Computed values

With RPBE//rev-vdW-DF2, we obtain for Ta(CH3O)4(NH3)* → Ta(CH3O)4* + NH3* on TaN(10-11) (ε phase, N-term.) (remark: this method puts whole depositions too far uphill) a reaction energy E_rxn, non-interacting separate adsorbates of -1.07 eV.